First-principles data

| crystal | symmetry | case | method | remark | workfunction [eV] |
|---|---|---|---|---|---|
| (110)-oriented Ni8Sb surface | I4/mmm | 10.6 Å thick film | HSE | doubtful | 4.4 |
| (100)-oriented Al5BaNiPt surface | Imm2 | 10.3 Å thick film | HSE | - | 3.7 |
| (100)-oriented tetragonal Al3CePd surface | - | 6.4 Å thick film | GGA-PBEsol | - | 4.0 |
| TiTaMo3 | Fmm2 | (010) surface, 9.1 Å film | BEEF-vdW | - | 4.8 |
| AuGaZr | - | thin (110)-oriented layer, ~13 Å thick, outermost Ga replaced by Tl | BEEF-vdW | - | 4.5 |
| (001)-oriented GaPd surface | P213 | 7.3 Å thick film | GGA-PBEsol | - | 4.6 |
| (110)-oriented NOZr4 surface | I41md | 8.0 Å thick film | WC | - | 2.8 |
| (110)-oriented AuCaSnY surface | F-43m | 12.9 Å thick film | optB88-vdW | - | 3.7 |
| Ti7Rh | Immm | (100) surface, 4.6 Å film | HSE | - | 3.5 |
| (11-20)-oriented Au2CuNi3Sn6 surface | P-31m | 10.6 Å thick film | SCAN+rVV10 | - | 4.5 |
| LuLaO2 | R-3m | (11-20) surface, 6.7 Å film | r²SCAN | - | 2.9 |
| (100)-oriented HfNiSi2Ti surface | I-4m2 | 9.5 Å thick film | GGA-PBEsol | - | 4.1 |